Computed values

At the ωB97M-V/C-PCM//B3LYP-D4 level, the aqueous etch step in which the Si-O bond of the Al-silicate cluster Si(OH)$_{3}$-OAl(OH)$_{2}$(H$_{2}$O) is acid-hydrolyzed with H$_{3}$O⁺ (with 3 extra explicit water molecules and 1 M etchant, via an associative route) (remark: this method missed its lab check; includes the metal's uptake of water; the metal may hold too few waters; forms with a further bridge, which can be much lower, were left out) shows a ΔG of the reactant complex vs. separated reactants (25 °C) of -42.0 kJ mol⁻¹, a free-energy difference at 25 °C (first intermediate, an adduct, minus separated reactants) of 26.4 kJ mol⁻¹, a Gibbs free energy of the second transition state (H transfer) relative to the separated reactants at 25 °C of 36.1 kJ mol⁻¹, a relative Gibbs energy of the adduct INT2 (25 °C, separated reactants as zero) of 12.2 kJ mol⁻¹ and a free energy at 25 °C of the third activated complex (cleavage of the Si-O bond) with the separated reactants taken as zero of 28.5 kJ mol⁻¹.

At the r2SCAN+rVV10 level, a substrate-free HfO$_{2}$ film with a thickness of 6 cation layers, cut parallel to the (100) plane of the polar Pca21 crystal (polar axis c, 1×2 cell, bare, doped with 1 La for Hf and 1 F for O per 51 Å² cell, dopants in the middle layers) (remark: not checked against measurements) shows a shortest lanthanum–fluorine distance of 2.53 Å and a mean change in the vectors of bonds distant from the dopant sites of 0.06 Å.

According to r2SCAN+rVV10, the reaction Al-N + H2 → Al-H + H-N of one molecule with one Al-N bond in Al$_{3}$O$_{3}$N with an amorphous structure (attack at Al bearing 1 O and 3 N, at one 2.04 Å bond selected for a low-energy TS, leaving N attached to 4 Al with its other bonds at 107°, 110° and 112° to this one) (remark: a learned potential made the glass) has a calculated zone-center band gap of the bare supercell before adding the molecule of 3.90 eV, a calculated E$_{g}$ (supercell, Γ, pre-reaction complex) of 4.01 eV, a calculated zone-center band gap of the transition-state supercell of 3.85 eV and a calculated E$_{g}$(Γ) of the product cell of 4.17 eV.

According to LC-ωPBE-D3(BJ)/SMD//B3LYP-D4, Si-O bond breaking by the H$_{3}$PO$_{4}$/H$_{3}$O⁺ pair in the water-solvated Si(OSiH$_{3}$)$_{2}$(CH$_{3}$)-OSiH$_{3}$ cluster model of a low-dielectric-constant organosilicate (explicit solvation by 3 extra waters, 1 molar etchant in preassociated form, direct channel, not via an adduct) (remark: this method missed its lab check) has a ΔG‡(25 °C, largest rise from reactants or any earlier minimum) of 73.4 kJ mol⁻¹ and a decadic logarithm of the Eyring–Polanyi rate per bond in s⁻¹ at 25 °C with the pre-formed etchant complex at 1 mol dm⁻³ of -0.1.

At the HSE06 on r2SCAN+rVV10 geometries level, Ca/O co-doped Al$_{0.75}$Sc$_{0.25}$N (4.17% Ca on metal sites, 4.17% O on anion sites) constrained to the flat-layered hexagonal geometry (zero external stress, random alloy modelled by one Al$_{34}$Sc$_{12}$Ca$_{2}$N$_{46}$O$_{2}$ SQS) (remark: this method missed its lab check) shows a calculated E$_{gap}$ (counting any defect levels) of 3.1 eV.

According to RPBE on rescaled r2SCAN geometries, a free-standing 0.49 nm diameter [010] nanowire of orthorhombic AlCu$_{3}$ in Pmmn, No. 59 (repeat unit Al$_{2}$Cu$_{6}$ (8 atoms), axes chosen so that a is shorter than b) (remark: this method missed its lab check on elements' work functions; run without spin, though it may be magnetic) has a Φ of 4.06 eV.

According to HSE06 on r2SCAN geometries, an O atom (bonded to 2 In and 1 Zn; 3.96 Å from the defect) at interstitial H (charge +1; as a hydroxyl; nearest metals Ga at 2.4 Å, Ga at 2.6 Å, In at 2.8 Å, In at 3.1 Å and Zn at 3.3 Å) in InGaZnO$_{4}$ in a low-density amorphous state at 5.24 g/cm³ (remark: such values missed their lab check; a learned potential made the glass; includes a lasting rearrangement of the glass) has a ¹⁷O NMR quadrupolar coupling parameter C_Q of 6.00 MHz.

According to HSE06-D3(BJ)//r2SCAN+rVV10, the etch step (*Si)2(*SiH)Si• + CF4(g) → (*Si)2(*SiH)SiF + CF3(g) (the dangling bond taking F from CF4) on Si(100)-(2×1), with one H on each dimer atom (1.18 nm² cell) (remark: this method missed its lab check on barriers; semilocal DFT tends to lower or remove radicals' barriers) has an activation energy from the adsorbed state of 1.57 eV, a saddle-point energy relative to the separated-reactant asymptote of 1.43 eV, a backward barrier from the surface-bound products of 1.71 eV and an overall barrier height (greatest energy of any state above any preceding one, desorption steps included) of 1.57 eV.